Calculated properties

Crystal; Symmetry; System; Functional; Remark; Isotropic ²⁹Si hyperfine coupling a [MHz]; Axial ²⁹Si hyperfine coupling b (A∥ = a + 2b) [MHz]
4H-SiC; P63mc; defect pair of vanadium at the silicon position and a carbon-site vacancy, 4H polytype, charge -2, spin 1/2, on the hexagonal site of C and the quasi-cubic site of Si, about Cs symmetry, nucleus: Si with 4 C at 1.85 to 1.90 Å, 2.99 Å from the atom with the most spin, mean of 2 alike; HSE06; the isotropic part lacks core polarization; -21.2; -0.92